r²SCAN run on L10 PdPt (remark: doubtful: it includes the strain energy of another functional's geometry) finished: enthalpy of mixing ΔH_mix with respect to pure Fm-3m palladium and Fm-3m platinum = -37.65 meV per atom
GGA-PBE run on PdPt3 (space group Pm-3m) (remark: doubtful: it includes the strain energy of another functional's geometry) finished: enthalpy of mixing ΔH_mix with respect to pure Fm-3m palladium and Fm-3m platinum = -21.80 meV per atom